{"formula": "clean Ge-terminated Si(001)-(2×1)", "case": "reaction GaCl(g) → GaCl* (adsorption of a growth species), 2.36 nm² cell", "xc": "HSE06-D3(BJ)//r2SCAN+rVV10", "remark": "not checked against measurements", "Ead (< 0 for a bound adsorbate) [eV]": -1.47}
{"formula": "H-terminated GaN(000-1)", "case": "reaction GaCH3(g) → GaCH3* (adsorption of a growth species), H on three top atoms in four, 1.05 nm² cell", "xc": "ωB97M-V//r2SCAN+rVV10", "remark": "not checked against measurements", "Ead (< 0 for a bound adsorbate) [eV]": -1.24}
{"formula": "AlMe3 adsorbed on GaAs(100)-(2×2), ending in As-S pairs", "case": "coverage 0.78 per nm², intact", "xc": "HSE06-D3//r2SCAN+rVV10", "remark": "not checked against measurements; at best metastable, as a reacted form is lower in r2SCAN+rVV10", "ΔE_ads relative to ½ Al2(CH3)6(g) [eV]": -0.60}
{"formula": "S(ads) on the Si-terminated (111) face of CoSi₂", "case": "2.0 S atoms/nm², most stable site", "xc": "BEEF-vdW on rescaled rev-vdW-DF2 geometries", "remark": "the same calculation in rev-vdW-DF2 missed its lab check on pure metals; the thin clean slab is slightly more stable with its upper planes slid", "ΔE_ads for H₂S(g) + * → S* + H₂(g) (negative if exothermic) [eV]": -1.00}
{"formula": "BH₃ adsorbed on the clean m-ZrO₂(-111) surface", "case": "coverage 0.75 per nm², intact", "xc": "r2SCAN+rVV10", "remark": "not checked against measurements", "E_ads (vs. ½ B₂H₆) [eV]": -1.32}
{"formula": "AlCl₃ on hydroxylated α-Al₂O₃ (1-102) with 4.1 on-top OH and 4.1 bridging OH groups per nm²", "case": "coverage 0.82 per nm², intact", "xc": "RPBE-D3//r2SCAN+rVV10", "remark": "not checked against measurements; partly dissociated, with a bond stretched by over 18%; a bond of the surface opens", "E_ads (vs. ½ Al₂Cl₆) [eV]": -2.26}
{"formula": "one H2 molecule on free-standing pristine monolayer InSe", "xc": "rev-vdW-DF2 on r2SCAN+rVV10 geometries", "remark": "r2SCAN+rVV10 missed its lab check on the few such cases measured", "physical adsorption energy (negative = energetically favorable) [eV]": -0.038, "energy of the local minimum inside the opening referenced to the gas-phase species [eV]": 0.58}
{"formula": "one NO molecule on free-standing monolayer h-BN with a six-atom hole (one ring) whose 6 rim atoms each carry one H", "xc": "HSE06-D3(BJ) on r2SCAN+rVV10 geometries", "remark": "r2SCAN+rVV10 missed its lab check on the few such cases measured; the molecule can also react with the sheet", "physical adsorption energy (negative = energetically favorable) [eV]": -0.095}
{"formula": "AlMe3 adsorbed on hydroxylated monoclinic HfO2(-111), with 2.3 terminal OH and 2.3 bridging OH per nm²", "case": "coverage 0.76 per nm², intact", "xc": "RPBE-D3//r2SCAN+rVV10", "remark": "not checked against measurements", "ΔE_ads relative to ½ Al2(CH3)6(g) [eV]": -1.07}
{"formula": "AlMe2Cl adsorbed on bare Rh(111)", "case": "coverage 1.01 per nm², intact", "xc": "r2SCAN+rVV10", "remark": "this method missed its lab check; partly dissociated, with a bond stretched by over 18%; at best metastable, as a reacted form is lower in r2SCAN+rVV10", "adsorption energy with respect to 1/2 (AlMe2Cl)2(g) [eV]": -1.76}
{"formula": "AlMe2Cl adsorbed on dried amorphous SiO2, with strained, exposed Si and 1.4 free OH per nm²", "case": "coverage 0.69 per nm², intact", "xc": "rev-vdW-DF2//r2SCAN+rVV10", "remark": "the same calculation in r2SCAN+rVV10 missed its lab check; one small patch, and a learned potential made the glass; the surface is metastable, as it has a lower form; at best metastable, as a reacted form is lower in r2SCAN+rVV10", "adsorption energy with respect to 1/2 (AlMe2Cl)2(g) [eV]": -0.96}
{"formula": "Si(ads) on the Al-terminated (110) face of Al₃Ta", "case": "1.4 Si atoms/nm², most stable site", "xc": "r2SCAN+rVV10 on rescaled rev-vdW-DF2 geometries", "remark": "the same calculation in rev-vdW-DF2 missed its lab check on pure metals; metastable, as a structure with a displaced host atom lies lower", "adsorption energy (Si taken from solid Si, negative if exothermic) [eV]": 0.65}